With DFT-LDA, we obtain for cubic perovskite PbSnO3 a formation energy of -1.64 eV per atom.